Sc6UO12 (R-3) was studied in r2SCAN, where its mh (∥ ab) equals 4.2 m0 and its hole mass parallel to the c-axis equals 2.1 m0.
Within r2SCAN, Zr2MnPt (P4/mmm) is found to have a reflectivity at 450 nm of 45 %, a reflectivity at 550 nm of 53 %, a reflectivity at 633 nm of 62 % and a reflectivity at 650 nm of 64 %.
NaGd3Ti2Sb2O14 (C2/m) was studied in r2SCAN, where its number of 5d electrons per gadolinium atom in filled states equals 1.1, its occupied Gd 5d band centre relative to the VBM equals -2.52 eV, its number of 4f electrons per gadolinium atom in filled states equals 7.1, its occupied Gd 4f band centre relative to the VBM equals -2.39 eV, its number of 3d electrons per titanium atom in filled states equals 1.9 and its occupied Ti 3d band centre relative to the VBM equals -3.45 eV.
Y3Pd2Ge4 (yttrium palladium germanide) (C2/m) was studied in r2SCAN, where its number of 4d electrons per yttrium atom in filled states equals 2.1, its mean energy of the filled yttrium 4d states measured from the Fermi level equals -2.54 eV, its number of 4d electrons per palladium atom in filled states equals 9.3, its mean energy of the filled palladium 4d states measured from the Fermi level equals -3.53 eV, its number of 4s electrons per germanium atom in filled states equals 1.4 and its mean energy of the filled germanium 4s states measured from the Fermi level equals -8.87 eV.
Ba2PtP3 (P21/c) was studied in r²SCAN+rVV10, where its ρ × λ (worst axis) equals 77.6 ×10⁻¹⁶ Ω m².
Ba2FeSnO6 (barium iron tin oxide) (Fm-3m) was studied in r²SCAN+U, where its crystal density equals 6.80 g/cm3.
Within r²SCAN+rVV10, Ag2CdSiTe3Se (Cm) is found to have a stiffness matrix element C11 of 68.4 GPa, a stiffness matrix element C12 of 30.4 GPa, a stiffness matrix element C13 of 40.1 GPa, a stiffness matrix element C22 of 72.8 GPa, a stiffness matrix element C23 of 40.8 GPa and a stiffness matrix element C33 of 56.5 GPa.
Within r²SCAN+rVV10, C12H18N2S4 (P21/c) is found to have a me* of 5.80 m0.
Ag2BeSnS4 (I-42m) was studied in r2SCAN, where its number of 4d electrons per silver atom in filled states equals 9.8, its occupied Ag 4d band centre relative to the VBM equals -3.21 eV, its number of 5s electrons per tin atom in filled states equals 1.2, its occupied Sn 5s band centre relative to the VBM equals -8.71 eV, its number of 5p electrons per tin atom in filled states equals 1.9 and its number of 3p electrons per sulfur atom in filled states equals 4.7.
NiTi2O2(PO4)2 (P21/c) was studied in r²SCAN+U, where its saturation magnetization equals 0.13 T.
Within r²SCAN+rVV10, C10H10BrO5P (P-1) is found to have a volume of 9.9 Å^3/atom.
Within r2SCAN, the Cr-Zn-Ga compound Cr2Zn9Ga3 (P-3m1) is found to have a formation energy of -0.01 eV/atom.
Within r2SCAN, Pb2As2O5 (P21/c) is found to have a computed lowest direct bandgap including spin-orbit interaction of 3.11 eV.
Li3Sc(BO3)2 (P21/c) was studied in r2SCAN, where its abs(CQ) for B equals 2.71 MHz and its highest B NQR frequency equals 1.36 MHz.
Within r2SCAN, ScNiC (P42/mmc) is found to have a volume-specific absorption cross-section σ_abs/V of a small sphere in H₂O (400–700 nm) of 18 μm²/μm³ and a volume-specific absorption cross-section σ_abs/V of a small sphere in H₂O (700–1350 nm) of 5.9 μm²/μm³.
Hf2ON2 (P1) was studied in r2SCAN, where its n-type DOS effective mass equals 0.67 m0, its CB effective density of states at 300 K equals 1.4e+19 per cm³, its gap to the next-higher conduction band equals 0.67 eV, its hole effective mass equals 1.9 m0, its density of states effective mass of holes equals 3.0 m0 and its Nv at 300 K equals 1.3e+20 per cm³.